{"compound": "reaction Ir(PF3)4* → Ir(PF3)3* + PF3* on Si-terminated IrSi(011) (axes b < a < c)", "method": "RPBE//rev-vdW-DF2", "activation energy from the adsorbed reactant [eV]": 0.16}
{"compound": "*CH2ICHO → *CH2ICO + *H over Ru(0001)", "method": "optB88-vdW//rev-vdW-DF2", "remark": "the same calculation in rev-vdW-DF2 missed its lab check; a reactant or product has no intact minimum; further bonds break past the saddle", "activation energy from the adsorbed reactant [eV]": 0.19, "apparent activation energy relative to the gas-phase reactant [eV]": -1.86}